Simulation summary

1. TiNbZrN3 (space group No. 182): MACE-MPA-0 (machine-learned potential) (remark: without LO-TO splitting) highest phonon wavenumber at q = 0 (without LO–TO splitting) 480 cm⁻¹
2. ZnCdMgS3 (space group No. 160): HSE06 hybrid DFT volume 22.7 Å^3/atom
3. GaAlPt4Lu4 (space group No. 12): HSE06 hybrid DFT mean density of states in a window of roughly ±0.4 eV centred on EF 0.464 states/eV per atom, mixing enthalpy with respect to Immm Lu2Pt2Al and Immm Lu2Pt2Ga -2.167 meV/atom
4. Rb3PTe4 (space group No. 217): DFT (PBEsol) volume 40.1 Å^3/atom
5. NaS (space group No. 187): DD-RSH-CAM theoretical direct band gap 3.660 eV
6. InPS3 (space group No. 71): HSE06 hybrid DFT theoretical bandgap energy 2.29 eV
7. W3TiTa (space group No. 107): SevenNet-l3i5 (machine-learned potential) bulk modulus 243 GPa
8. CuAg7Ge (space group Imm2): DFT (PBEsol) bulk modulus 118 GPa
9. Mg2SrN2 (space group No. 164), -1.5% [1-100] uniaxial strain: DFT (PBEsol) strain energy Es 1.815 meV/atom, uniaxial tensile stress (negative in compression) -2.560 GPa
10. GaIn3Se4I4 (space group No. 1): GW (G₀W₀@r2SCAN) theoretical bandgap energy 2.66 eV
11. ZrHfNbN3 (space group P3m1), -2.25% biaxial strain in the (0001) plane, other dimensions held: rev-vdW-DF2 mean density of states in a window of roughly ±0.2 eV centred on EF 0.333 states/eV per atom, strain energy Es 24.28 meV/atom, average in-plane stress (tensile positive) -15.76 GPa
12. B5N4P (space group No. 82): DFT (PBEsol) orientationally averaged refractive index in the long-wavelength limit 2.416, birefringence (ne − no) -0.012
13. GaCuAg2F6 (space group No. 12): r2SCAN meta-GGA volume 13.5 Å^3/atom
14. RhIrMnW (space group No. 119): PBEsol+DMFT (remark: not the ground state) largest long-lived d-shell local moment in the paramagnetic state 3.065 μB, largest instantaneous d-shell magnetic moment 3.358 μB
15. Al3Ni2Nb (space group No. 123): DFT (PBEsol) lowest zone-centre optic mode frequency (negative when imaginary) 128.2 cm⁻¹, phonon-limited basal-plane resistivity at 300 K 13.01 micro-ohm cm, phonon contribution to the c-axis resistivity at 300 K 13.64 micro-ohm cm, λep 0.296, electronic MFP λe (T = 300 K) 11.51 nm
16. rock-salt TiC, +1.5% [001] uniaxial strain: MEAM (force field) (remark: without LO-TO splitting) highest phonon wavenumber at q = 0 (without LO–TO splitting) 709 cm⁻¹